Simulation summary

WC gives CoCsS2 (Immm) a net magnetic moment of 0.3 μB per atom. PET-MAD-S 1.6 (machine-learned potential) predicts that Cu4SSc4Se7 (Imm2) has a bulk modulus of 63 GPa. HISS predicts that Co4Nb5W (P4/mmm) (+1.5% uniaxial deformation along [001]) has a calculated band gap of 0.0 eV. PET-OMat-S (machine-learned potential) gives A15 SnV3 (Pm-3n) a shear modulus (Hill average) of 19.66 GPa, a Young's modulus (Hill average) of 56.46 GPa, an elastic constant C11 of 181.4 GPa, an elastic constant C12 of 129.3 GPa, an elastic constant C44 of 16.27 GPa and a Poisson's ratio (Hill average) of 0.436. r2SCAN+rVV10 gives BrCd2Cl3O4Pb4 (P1) ((010) in-plane biaxial strain of +1.5%, no out-of-plane cell relaxation) a mean electron effective mass of 0.48 electron masses. r²SCAN predicts that AlHfZr (P6_3/mmc) has a bulk modulus of 113 GPa. rVV10 predicts that C6F8O4 (P-1) ([100] axis strained by +3%, remaining dimensions unchanged) (remark: doubtful) has a mean electron effective mass of 6.10 electron masses. LDA predicts that GeS2Se2Sn (Cm) (remark: doubtful: it includes the strain energy of another functional's geometry) has a formation energy of -0.3 eV per atom. r²SCAN predicts that Ni3Zn (I4/mmm) has an elastic constant C13 of 167.2 GPa, an elastic constant C33 of 245.6 GPa, an elastic constant C44 of 124.2 GPa, a largest spin moment on one atom of 0.703 μB, a Poisson's ratio (Hill average) of 0.317 and a longitudinal speed of sound in a polycrystal of 5.730 km/s. MACE-MPA-0 (machine-learned potential) gives Sc2NiAl3 (R-3m) a bulk modulus of 108 GPa. rMS-RPBEl predicts that FeNTi (P4/nmm) has a density of states within about 0.2 eV of the Fermi level of 0.504 states/eV per atom, a spin polarisation near the Fermi level of -23.95 % and a largest spin moment on one atom of 2.558 μB. PBEsol predicts that MgO6V2 (C2/m) has an onset of strong absorption (10 per μm) of 3.087 eV, a refractive index at 589 nm of 2.469, an extinction coefficient at 589 nm of 0.000 and a refractive index at 193 nm of 1.869.